Computed values

Within MACE-MPA-0 (machine-learned potential), Ag7Cu (space group P4/mmm) (biaxial ε∥ = -1%, (110) plane) is found to have a V/N of 17.2 Å3/atom.